Within r2SCAN, Pb7Sn3 [C2/m, monoclinic] (constrained to the In7Sn3 lattice) (remark: without LO-TO splitting) is found to have a maximum zone-center phonon frequency (no LO-TO splitting) of 103 1/cm.
LiCu3TiTe4 [P-43m] (+4.5% biaxial strain in the (111) plane) was studied in rev-vdW-DF2 (remark: without LO-TO splitting), where its maximum zone-center phonon frequency (no LO-TO splitting) equals 300 1/cm.
Within MACE-MPA-0 (machine-learned potential), Mn2Co3Al [Cmmm] (remark: without LO-TO splitting) is found to have a maximum zone-center phonon frequency (no LO-TO splitting) of 359 1/cm.
ZnGaPO [Pca21, orthorhombic] was studied in SevenNet-l3i5 (machine-learned potential) (remark: without LO-TO splitting), where its maximum zone-center phonon frequency (no LO-TO splitting) equals 439 1/cm.